DFT results

r²SCAN's bands fitted to HSE06's (with spin-orbit coupling) run on O1 Te1 Zr1 (P4/nmm) finished: HSE06+SOC band gap of the bands used = 1.03 eV